Calculations on Ag3Mg4F12 in Im-3 with DFT (r2SCAN) yield a F2 release energy of 3.26 eV per molecule and a mass of F2 liberated in step 1 per unit mass of starting material of 2.9 %.